Within r2SCAN+U+rVV10, Mn₅ZnCl₁₂ (C2/m, #12) is found to have a net spin moment of 0.28 Bohr magnetons per atom. Within r2SCAN meta-GGA, Cu₃Pd₂La (P6/mmm, #191) is found to have a lightness in the CIE L*a*b* color space of 80, an a* (CIELAB colour) of 0.00, a CIELAB yellow-blue coordinate b* of 3 and a chroma C* of 3. Zr3Co3Ge3H2 (P-62m) was studied in r2SCAN meta-GGA, where its electronic density of states at the Fermi level N(E_F) equals 0.43 per eV per atom. Sr₄GeSb (C2/c, #15) was studied in HSE06 hybrid DFT, where its theoretical bandgap energy equals 0.00 eV. LaFeGaAl2 (P4/mmm) was studied in r2SCAN meta-GGA, where its ΔH_f equals -0.35 eV per atom. Ga₄Zr₂Y (I4/mmm, #139) was studied in r2SCAN meta-GGA, where its EFG tensor eigenvalue V_zz for Y equals 9.38 ×10²¹ V/m², its quadrupole asymmetry parameter for yttrium equals 0.00, its EFG tensor eigenvalue V_zz for Zr equals -4.95 ×10²¹ V/m², its quadrupole asymmetry parameter for zirconium equals 0.00, its Zr quadrupolar coupling constant C_Q (absolute value) equals 21.1 MHz and its highest ν_NQR(Zr) equals 6.32 MHz. IrMnP (Pnma, #62) was studied in r2SCAN meta-GGA, where its logarithmic volume derivative of the magnetic moment equals 0.88 and its B equals 161 GPa. Na6(SO4)2ClF (Fm-3m) was studied in HSE06 hybrid DFT, where its theoretical smallest valence-to-conduction band separation at the same k-point equals 6.72 eV and its bandgap calculated with spin–orbit coupling (SOC) equals 6.72 eV. Within r2SCAN meta-GGA, high-temperature LaBO₃ is found to have a splitting of the top two valence bands of 0.37 eV. Within r2SCAN meta-GGA, CaRhPdP2 (I-4m2) is found to have a volume per atom of 16.0 Å³/atom. Ti₂CaSb₂O (P4/mmm, #123) was studied in r2SCAN meta-GGA, where its volume per atom equals 21.2 Å³/atom. Within r2SCAN+rVV10, CsGeAsTe3 (P21/m) is found to have a 5p orbital population per Te atom (occupied states) of 4.4 and a band center ε_5p − E_VBM of occupied Te states of -2.28 eV. Within r2SCAN meta-GGA, ZnCuF₆ (R3̄, #148) is found to have a spontaneous magnetization of 0.13 T and a Fermi-level spin polarization of 100 %. Within r2SCAN+rVV10, C16H14K2N6O5 (C2) is found to have an electron band mass of 5.00 m_e. Within r2SCAN meta-GGA, alpha-Gd is found to have a local magnetic moment on Gd of 7.59 μB. Experiment gives Gd (P63/mmc) an ordered moment of 6.44 μB (single crystal, for Gd, local 4f moment by spin density integration, below saturation at unstated measurement temperature, excludes conduction electron polarization, polarized neutron diffraction). Within r2SCAN meta-GGA, Al₂Pt₂CoCrTi₂ (P4̄m2, #115) is found to have a modulus of the Ti atomic spin moment with SO coupling of 0.17 μB, a modulus of the Cr atomic spin moment with SO coupling of 0.96 μB, a modulus of the Co atomic spin moment with SO coupling of 1.59 μB and a total spin moment (SOC included) of 0.99 μB per formula unit. Within r2SCAN+U, KBe2MoF8 (R-3) is found to have an EFG tensor eigenvalue V_zz for K of 2.54 ×10²¹ V/m², a quadrupole asymmetry parameter for potassium of 0.00, a K quadrupolar coupling constant C_Q (absolute value) of 3.71 MHz, a highest ν_NQR(K) of 1.85 MHz, an EFG tensor eigenvalue V_zz for Be of -0.46 ×10²¹ V/m² and a quadrupole asymmetry parameter for beryllium of 0.00. Co₆Fe (R3̄m, #166) was studied in r2SCAN meta-GGA, where its mean Bader atomic volume of iron equals 10.7 Å3 and its mean Bader atomic volume of cobalt equals 11.2 Å3. Within HSE06 hybrid DFT, Mn₂AgSe₄ (Fd3̄m, #227) is found to have a theoretical bandgap E_g for a single spin orientation of 1.92 eV. Within r2SCAN+rVV10, CaC₁₈ (P6̄2m, #189) is found to have an imaginary part of the dielectric constant due to interband transitions at 3 eV of 2.3 and an imaginary part of the dielectric constant due to interband transitions at 5 eV of 3.2. Within r2SCAN meta-GGA, InPt₂Sc (P4/mmm, #123) is found to have a volume per atom of 17.6 Å³/atom. Au₂CuRbS₂ (C2/m, #12) was studied in r2SCAN+rVV10, where its 3p orbital population per S atom (occupied states) equals 4.8 and its band center ε_3p − E_VBM of occupied S states equals -3.85 eV. Within r2SCAN meta-GGA, Ga₂PtCa₅ (I4/mcm, #140) is found to have an electronic density of states at the Fermi level N(E_F) of 0.67 per eV per atom. Within r2SCAN meta-GGA, Pd₂CoSc₃ (P4/mmm, #123) is found to have an electronic density of states at the Fermi level N(E_F) of 0.43 per eV per atom.